Calculated properties

1. the transition state of the gas-phase reaction MoO2Br2 + Si(OH)3(Si(OH)3) → MoO2(Si(OH)3)Br + SiBr(OH)3, singlet path; second reactant: a molecular model of an oxygen vacancy, which is an Si-Si bond; surface modeled: silica: ωB97X-V (remark: another of the model's groups binds in the highest saddle, which may lie too low) r(Mo–Br) for the bond being broken 2.74 Å, Mayer bond order of the scissile molybdenum–bromine bond 0.61, silicon–silicon separation in the breaking bond 2.84 Å, Mayer BO (Si-Si, breaking) 0.28, length of the forming Mo–Si bond 2.66 Å, Mayer bond order between the bond-forming Mo and Si atoms 0.53